When the reaction HfCp(NMe2)3 → Hf(NMe2)3* + C5H5* (HfCp(NMe2)3 = (cyclopentadienyl)tris(dimethylamido)hafnium) on bare (100) face of copper (supercell area of 1.01 nm²) is calculated with RPBE//r2SCAN+rVV10 (remark: r2SCAN+rVV10 missed its lab check on barriers; a higher saddle may lie on the way), the transition-state energy relative to the separated reactants is 2.40 eV.
When the reaction CoCp2 → C10H9Co* + H* (by C-H scission; CoCp2 = bis(cyclopentadienyl)cobalt) at a full inhibitor layer of bis(dimethylamino)dimethylsilane (bound by SiMe2(NMe2)2 → SiC6H17N2* + ½ H2; 1.9 per nm²), less one molecule per cell, on bare Ru(0001) (1.57 nm² cell) is calculated with optB88-vdW//r2SCAN+rVV10 (remark: not checked against measurements), the transition-state energy relative to the separated reactants is -0.93 eV, the barrier height measured from the adsorbed state is 0.13 eV, the shift of the transition-state energy by the inhibitor, inhibited less uninhibited surface, each at its best site is 0.36 eV and the ΔE_r for forming the adsorbed products from the non-interacting reactants is -1.78 eV.
When the reaction Ru(EtCp)2 → C14H17Ru* + H* (by C-H scission; Ru(EtCp)2 = bis(ethylcyclopentadienyl)ruthenium) at a full inhibitor layer of (dimethylamino)trimethylsilane (bound by SiMe3(NMe2) → SiC4H12N* + CH3*; 1.1 per nm²) on uncovered WC(0001) terminated by W (supercell area of 0.88 nm²) is calculated with optB88-vdW//r2SCAN+rVV10 (remark: not checked against measurements; an unconfirmed saddle), the transition-state energy relative to the separated reactants is -0.26 eV and the shift of the transition-state energy by the inhibitor, inhibited less uninhibited surface, each at its best site is 2.13 eV.
We ran rev-vdW-DF2//r2SCAN+rVV10 on the reaction Si(OH)(OtBu)3 → Si(OtBu)3* + OH* (Si(OH)(OtBu)3 = tris(tert-butoxy)(hydroxy)silane) at a full inhibitor layer of (dimethylamino)trimethylsilane (bound by SiMe3(NMe2) → SiC5H14N* + ½ H2; 2.0 per nm²) on bare (110) face of tungsten (supercell area of 1.48 nm²) (remark: not checked against measurements; an unconfirmed saddle; its electronic state is in doubt) and found that its transition-state energy relative to the separated reactants is 2.50 eV, its barrier height measured from the adsorbed state is 3.28 eV and its shift of the transition-state energy by the inhibitor, inhibited less uninhibited surface, each at its best site is 4.01 eV.